Simulation summary

| crystal | space group | case | functional | Bader charge of the Er atom in charge state +1 [e] |
|---|---|---|---|---|
| Ge$_4$SeS$_3$ | P$\bar{1}$ | Er at the Ge position, ordered compound, not a random alloy, Wyckoff site 2i, 3 × S at d$_{avg}$ = 2.44 Å | r²SCAN+rVV10 | 1.94 |